Computed values

Task: estimate the HSE06 result for a (0 1 1̄) slab of C₁₈H₁₀N₄O₄Zn (No. 2) (outermost layer half a plane of C, subsurface H, from the bulk band edges).
Answer: conduction band minimum below the vacuum level 3.06 eV

Task: estimate the HSE06 result for a (0 0 1) slab of Na₂H₄Te₂O₇ (No. 2) (outermost layer NaO, subsurface O, from the bulk band edges).
Answer: conduction band minimum below the vacuum level 1.48 eV

Q: What does HSE06 give for a (1 0 0) slab of YOF (No. 62) (outermost layer F, subsurface Y, from the bulk band edges)?
A: The conduction band minimum below the vacuum level is 1.35 eV.

Q: What does HSE06 give for a (112̄0) slab of ordered Mg₀.₈Zn₀.₂Se (No. 160) (outermost layer Mg₄ZnSe₅, subsurface Mg₄ZnSe₅, from the bulk band edges)?
A: The conduction band minimum below the vacuum level is 3.56 eV.

Q: What does HSE06 give for the (10-2) surface of SnPO3F (P21/c) (ending in F (out of OF) over O (out of OF) and O, from the bulk band edges)?
A: The conduction band minimum below the vacuum level is 2.96 eV.

Q: What does r²SCAN give for a (101̄1) slab of huntite-type HoAl₃B₄O₁₂ (outermost layer O, subsurface O and Al, from the bulk band edges) (remark: 4f levels left out)?
A: The conduction band minimum below the vacuum level is 1.76 eV.

Task: estimate the r²SCAN result for a (0 1 0) slab of CuBaO₂ (No. 63) (outermost layer Ba, subsurface 2 O, from the bulk band edges).
Answer: conduction band minimum below the vacuum level 1.59 eV

Q: What does r2SCAN+rVV10 give for the (101) surface of AgAlTeSe (I212121) (ending in Ag over Se, from the bulk band edges)?
A: The conduction band minimum below the vacuum level is 4.06 eV.

Task: estimate the r²SCAN result for the (210) surface of BiRhS (P213) (ending in Rh over Bi2S2, from the bulk band edges).
Answer: conduction band minimum below the vacuum level 4.24 eV

Task: estimate the HSE06 result for a (0 1 0) slab of ordered SrTe₀.₇₅S₀.₂₅ (No. 13) (outermost layer 2 Te, subsurface 2 Sr, from the bulk band edges).
Answer: conduction band minimum below the vacuum level 2.63 eV

Task: estimate the r²SCAN result for a (1 0 1) slab of CoCu₂Sr₂O₂Se₂ (No. 139) (outermost layer Se, subsurface Cu, from the bulk band edges).
Answer: conduction band minimum below the vacuum level 2.86 eV

Q: What does r2SCAN+rVV10 give for the (010) surface of SrCaZnSbAs (Cmc21) (ending in Sr over As, from the bulk band edges)?
A: The conduction band minimum below the vacuum level is 1.67 eV.

Task: estimate the HSE06 result for a (1 0 0) slab of Al₄CoB₂O₁₀ (No. 14) (outermost layer half a plane of Co, subsurface O, from the bulk band edges).
Answer: conduction band minimum below the vacuum level 1.32 eV

Q: What does r²SCAN give for a (0 0 1) slab of AlCuGeS₄ (No. 82) (outermost layer half a plane of Ge, subsurface 2 S, from the bulk band edges)?
A: The conduction band minimum below the vacuum level is 3.65 eV.

Task: estimate the r2SCAN+rVV10 result for a (3 3 1̄) slab of Zn₂HgSe₃ (No. 9) (outermost layer HgZn₂Se₂, subsurface Se, from the bulk band edges).
Answer: conduction band minimum below the vacuum level 4.89 eV

Q: What does r²SCAN give for a (1 1 0) slab of InS (No. 58) (outermost layer S, subsurface S and In, from the bulk band edges)?
A: The conduction band minimum below the vacuum level is 4.23 eV.

Task: estimate the r²SCAN result for a (3 1 1) slab of IrVGe (No. 216) (outermost layer half a plane of Ir, subsurface Ge, from the bulk band edges).
Answer: conduction band minimum below the vacuum level 4.15 eV

Q: What does HSE06 give for a (2 1 1) slab of Au₃Y₃Sb₄ (No. 220) (outermost layer Au, subsurface Sb, from the bulk band edges)?
A: The conduction band minimum below the vacuum level is 4.35 eV.

Task: estimate the HSE06 result for a (0001) slab of GaCa₆N₅ (No. 193) (outermost layer half a plane of Ca, subsurface 2 N, from the bulk band edges) (remark: The ionisation energy lies outside the usual range, so it may be wrong).
Answer: conduction band minimum below the vacuum level 0.69 eV

Task: estimate the r²SCAN result for a (1 0 1) slab of Pr₂O₂Te (No. 139) (outermost layer Pr, subsurface O, from the bulk band edges) (remark: 4f levels left out).
Answer: conduction band minimum below the vacuum level 0.89 eV

Task: estimate the HSE06 result for a (1 1 0) slab of NiNaK₂F₆ (No. 139) (outermost layer F, subsurface 2 K, from the bulk band edges).
Answer: conduction band minimum below the vacuum level 4.53 eV

Task: estimate the r²SCAN result for a (1 1 3̄) slab of BeZnSe₂ (No. 8) (outermost layer Se, subsurface ZnBeSe, from the bulk band edges).
Answer: conduction band minimum below the vacuum level 3.01 eV

Task: estimate the r²SCAN result for a (0 1 0) slab of alpha-Al₂Ca₃N₄ (outermost layer N, subsurface CaAl, from the bulk band edges).
Answer: conduction band minimum below the vacuum level 0.57 eV

Q: What does r2SCAN+rVV10 give for the (10-12) surface of CaZn2Sb2 (P-3m1) (ending in half a plane of Ca over Zn, from the bulk band edges)?
A: The conduction band minimum below the vacuum level is 3.21 eV.

Q: What does r2SCAN+U give for a (0 0 1) slab of Rb₂VO₈P₂ (No. 19) (outermost layer O, subsurface O and O, from the bulk band edges)?
A: The conduction band minimum below the vacuum level is 2.82 eV.

Q: What does r²SCAN give for a (101̄0) slab of 8H-ZnS (No. 186) (outermost layer Zn₃S₃, subsurface Zn₃S₃, from the bulk band edges)?
A: The conduction band minimum below the vacuum level is 3.83 eV.
Experimentally, ZnS (cubic, F-43m) has an electron affinity of 3.9 eV (298 K).

Q: What does r²SCAN give for a (2 0 1̄) slab of monoclinic ScBiO₃ (outermost layer half a plane of Sc, subsurface Bi, from the bulk band edges)?
A: The conduction band minimum below the vacuum level is 1.79 eV.

Q: What does HSE06 give for the (001) surface of AgCuAl2Se4 (I-42m) (ending in Ag (out of AgCu) over 2 Se, from the bulk band edges)?
A: The conduction band minimum below the vacuum level is 3.31 eV.

Task: estimate the r2SCAN+U result for a (0 1 0) slab of VNbO₄ (No. 12) (outermost layer half a plane of VNbO4, subsurface VNbO4, from the bulk band edges).
Answer: conduction band minimum below the vacuum level 3.54 eV

Task: estimate the HSE06 result for a (1 0 0) slab of Ga₂CaO₄ (No. 33) (outermost layer 3 O, subsurface CaO, from the bulk band edges).
Answer: conduction band minimum below the vacuum level 2.61 eV

Task: estimate the HSE06 result for a (0 0 1) slab of Pb₉O₄Br₁₀ (No. 85) (outermost layer half a plane of Br, subsurface 5 Br, from the bulk band edges).
Answer: conduction band minimum below the vacuum level 3.52 eV

Task: estimate the HSE06 result for a (1 1 0) slab of Mg₄P₆N₁₂Se (No. 217) (outermost layer half a plane of P, subsurface 2 N, from the bulk band edges).
Answer: conduction band minimum below the vacuum level 1.28 eV